Computed values

monoclinic AlCl3 in C2/m, two-dimensional crystal, 1 ML by vdW-DF-cx → cleavage energy 0.27 J m-2
monoclinic HgSe2Sn in Cm, two-dimensional crystal, 2L by PBE+D3(BJ) → cleavage energy 0.50 J m-2
C in R-3m, sheet, 3 layers by optB88-vdW (remark: doubtful: the cell's symmetry or starting geometry may have kept it from a lower structure) → cleavage energy 0.49 J m-2
2H-SSeW, two-dimensional crystal, 4L by PBE+D3(BJ) → cleavage energy 0.68 J m-2
rhombohedral Br2Pb in R-3m, two-dimensional crystal, 5L by rVV10 → cleavage energy 0.24 J m-2
1T-SSeSn, two-dimensional crystal, 2L by r²SCAN+D3(BJ) → cleavage energy 0.30 J m-2
orthorhombic FOV in Pmmn, two-dimensional crystal, 1 ML by PBE+D3(BJ) → cleavage energy 0.41 J m-2
rhombohedral S2W, two-dimensional crystal, 3L by PBE+D3(BJ) → cleavage energy 0.59 J m-2
tetragonal OSn, two-dimensional crystal, 1 ML by PBE+D3(BJ) → cleavage energy 0.55 J m-2
rhombohedral In2SSe in R3m, two-dimensional crystal, 4L by PBE+D3(BJ) → cleavage energy 0.31 J m-2
rhombohedral BiSbSe3 in R3m, two-dimensional crystal, 1 ML by PBE+D3(BJ) → cleavage energy 0.41 J m-2
CeOS in P3m1, sheet, 1 layer by MACE-MPA-0+D3(BJ) (machine-learned potential) → cleavage energy 0.28 J m-2